First-principles data

crystal  space group  method  result
CaRhGa6  P4/mmm, no. 123  r2SCAN meta-GGA  nearest-neighbour spacing d(Ga–Ga) 2.42 Å; minimum rhodium–gallium bond distance d_min 2.53 Å; minimum calcium–gallium bond distance d_min 3.22 Å
Ti2W7  P-3m1  r2SCAN meta-GGA  nearest-neighbour spacing d(W–W) 2.67 Å; minimum titanium–tungsten bond distance d_min 2.73 Å
CrMnCo4  C2/m  r2SCAN meta-GGA  nearest-neighbour spacing d(Co–Co) 2.44 Å; minimum chromium–cobalt bond distance d_min 2.44 Å; minimum chromium–manganese bond distance d_min 2.46 Å
Li2PbGeSe4  I-42m, no. 121  r2SCAN meta-GGA  minimum germanium–selenium bond distance d_min 2.36 Å; minimum lithium–selenium bond distance d_min 2.57 Å; minimum lead–selenium bond distance d_min 3.21 Å
Zr6Zn5Sn  Immm, no. 71  r2SCAN meta-GGA  minimum zirconium–zinc bond distance d_min 2.87 Å; minimum zirconium–tin bond distance d_min 3.00 Å
KCaDyCl6  P-31c, no. 163  r2SCAN+rVV10  minimum dysprosium–chlorine bond distance d_min 2.64 Å; minimum calcium–chlorine bond distance d_min 2.73 Å; minimum potassium–chlorine bond distance d_min 3.10 Å
CsNaMg2P2  P4mm, no. 99  r2SCAN+rVV10  minimum magnesium–phosphorus bond distance d_min 2.57 Å; minimum sodium–magnesium bond distance d_min 3.18 Å; minimum cesium–phosphorus bond distance d_min 3.60 Å
Ti2PdZn3  Cmmm, no. 65  r2SCAN meta-GGA  minimum palladium–zinc bond distance d_min 2.64 Å; minimum titanium–zinc bond distance d_min 2.70 Å
BiMgTiO5  P21/c, no. 14  r2SCAN meta-GGA  minimum titanium–oxygen bond distance d_min 1.83 Å; minimum magnesium–oxygen bond distance d_min 1.99 Å; minimum bismuth–oxygen bond distance d_min 2.17 Å
Cs5NiAs2  Cmcm, no. 63  r2SCAN+rVV10  minimum nickel–arsenic bond distance d_min 2.29 Å; minimum cesium–nickel bond distance d_min 3.56 Å; minimum cesium–arsenic bond distance d_min 3.58 Å
NbMoN  P4/nmm, no. 129  r2SCAN meta-GGA  minimum molybdenum–nitrogen bond distance d_min 2.15 Å; minimum niobium–nitrogen bond distance d_min 2.20 Å
La3Tc2O10  C2/m, no. 12  r2SCAN meta-GGA  minimum technetium–oxygen bond distance d_min 1.85 Å; minimum lanthanum–oxygen bond distance d_min 2.39 Å
Sr2Ac2S5  Cmce  r2SCAN+rVV10  minimum actinium–sulfur bond distance d_min 2.93 Å; minimum strontium–sulfur bond distance d_min 2.95 Å
FrTmO2  P63/mmc  r2SCAN meta-GGA  minimum thulium–oxygen bond distance d_min 2.30 Å; minimum francium–oxygen bond distance d_min 3.13 Å
Ca5Rh2Ag  I4/mcm, no. 140  r2SCAN meta-GGA  nearest-neighbour spacing d(Rh–Rh) 2.70 Å; minimum calcium–rhodium bond distance d_min 2.96 Å; minimum calcium–silver bond distance d_min 3.32 Å
YNi3Pt2  P6/mmm  r2SCAN meta-GGA  nearest-neighbour spacing d(Ni–Ni) 2.52 Å; minimum nickel–platinum bond distance d_min 2.55 Å; minimum yttrium–platinum bond distance d_min 2.91 Å
GaMo4Te4S4  F-43m, no. 216  r2SCAN meta-GGA  minimum molybdenum–sulfur bond distance d_min 2.36 Å; minimum gallium–tellurium bond distance d_min 2.53 Å
ScNiRu2C  P4/mmm, no. 123  r2SCAN meta-GGA  minimum nickel–carbon bond distance d_min 1.90 Å; minimum ruthenium–carbon bond distance d_min 2.04 Å; minimum scandium–ruthenium bond distance d_min 2.79 Å
Na2MgCuH5  Cmc21  r2SCAN meta-GGA  minimum copper–hydrogen bond distance d_min 1.59 Å; minimum magnesium–hydrogen bond distance d_min 1.88 Å; minimum sodium–hydrogen bond distance d_min 2.32 Å
Hf2NbGe2  P4/mbm, no. 127  r2SCAN meta-GGA  nearest-neighbour spacing d(Ge–Ge) 2.54 Å; minimum hafnium–germanium bond distance d_min 2.69 Å; minimum niobium–germanium bond distance d_min 2.72 Å
Sc3RuRh2  P4/mmm  r2SCAN meta-GGA  minimum scandium–ruthenium bond distance d_min 2.75 Å; minimum scandium–rhodium bond distance d_min 2.76 Å
Ac(SO4)F  C2/m, no. 12  r2SCAN meta-GGA  minimum sulfur–oxygen bond distance d_min 1.46 Å; minimum actinium–fluorine bond distance d_min 2.39 Å
C24H44N2O4  P-1, no. 2  r2SCAN+rVV10  minimum hydrogen–oxygen bond distance d_min 1.02 Å; minimum carbon–hydrogen bond distance d_min 1.08 Å; minimum carbon–oxygen bond distance d_min 1.22 Å; minimum carbon–nitrogen bond distance d_min 1.33 Å
Ho2Te4O11  C2/c  r2SCAN meta-GGA  minimum tellurium–oxygen bond distance d_min 1.84 Å; minimum holmium–oxygen bond distance d_min 2.24 Å
MgIn4  I4/m  r2SCAN meta-GGA  nearest-neighbour spacing d(In–In) 3.20 Å; minimum magnesium–indium bond distance d_min 3.25 Å
RbCu2MnCl8  P-1  r2SCAN+U+rVV10  minimum copper–chlorine bond distance d_min 2.29 Å; minimum manganese–chlorine bond distance d_min 2.31 Å; minimum rubidium–chlorine bond distance d_min 3.34 Å
BaPt4Sb6  C2/c  r2SCAN+rVV10  minimum platinum–antimony bond distance d_min 2.60 Å; minimum barium–platinum bond distance d_min 3.16 Å
C18H36F6N4NiO6S4  P-1  r2SCAN+rVV10  minimum nitrogen–nickel bond distance d_min 1.93 Å
ZrPd15Sn4  P4/mmm  r2SCAN meta-GGA  minimum palladium–tin bond distance d_min 2.80 Å; nearest-neighbour spacing d(Pd–Pd) 2.81 Å; minimum zirconium–palladium bond distance d_min 2.81 Å
C22H18CuEr2N2O18  P-1  r2SCAN+rVV10  minimum hydrogen–oxygen bond distance d_min 0.98 Å; minimum hydrogen–carbon bond distance d_min 1.08 Å; minimum carbon–oxygen bond distance d_min 1.24 Å; minimum nitrogen–carbon bond distance d_min 1.33 Å; nearest-neighbour spacing d(C–C) 1.39 Å; minimum copper–oxygen bond distance d_min 1.94 Å
Sc4In5Al2  P2/m  r2SCAN meta-GGA  nearest-neighbour spacing d(Al–Al) 2.61 Å; minimum indium–aluminum bond distance d_min 2.84 Å; minimum scandium–aluminum bond distance d_min 2.94 Å; nearest-neighbour spacing d(In–In) 3.00 Å
La6Ru2PtCl3  C2/m  r2SCAN+rVV10  minimum lanthanum–ruthenium bond distance d_min 2.81 Å; minimum lanthanum–platinum bond distance d_min 2.92 Å; minimum lanthanum–chlorine bond distance d_min 3.16 Å